At the DFT-LDA level, ordered Bi2Se0.5STe1.5 (Pm) (remark: doubtful: it includes the strain energy of another functional's geometry) shows an energy of mixing from Bi4Se3Te3 and Bi4S3Te3 in the R3m structure of 0.208 meV/atom.